Simulation summary

evGW@r²SCAN gives Ba3SiO5 [I4/mcm, No. 140] a calculated largest eigenvalue gap in the neighborhood of the Fermi level of 5.553 eV and a calculated E_gap (HOMO-LUMO) of 5.553 eV.
SevenNet-0+D3(BJ) (machine-learned potential) gives neutral P on the In site (site 1 of 2) in In2Ga2Al3P7 [P1, No. 1] (28-site supercell, all Δμ = 0 relative to the elemental phases) a ΔE_f of 0.90 eV.
rMS-RPBEl gives SrRhGa3 [I4mm] a density of states within about 0.4 eV of the Fermi energy of 0.487 states/eV per atom.
r²SCAN+D3(BJ) predicts that a sheet of W2Mo3S10 [Cm, No. 8] (1-layer) has an enthalpy of formation of -0.96 eV/atom.
DFT-PBEsol predicts that a sheet of In2AlGaS3Se has a ΔE_mix vs. isostructural 2D In2Ga2S3Se and 2D In2Al2S3Se of 0.890 meV atom⁻¹.
DFT-PBEsol gives KBiSTe(11-20) surface [R3m, No. 160] (d_slab = 4.3 Å) an electron affinity (EA) of 2.60 eV.
MS-PBEl gives Nb2MoNi [P4/mmm, No. 123] a density of states within about 0.2 eV of the Fermi energy of 0.947 states/eV per atom and a mean magnitude of the group velocity on the Fermi surface of 3.240 10⁵ m/s.
DFT-r2SCAN predicts that Ba4Cu2Au [C2/m, No. 12] has a ρ_calc of 5.316 g/cc, a mean distance to the closest neighbouring atom of 2.953 Å, a unit-cell parameter a of 15.39 Å, a lattice parameter b of 4.967 Å, a c of 8.233 Å and a lattice angle β of the conventional cell of 119.9 degrees.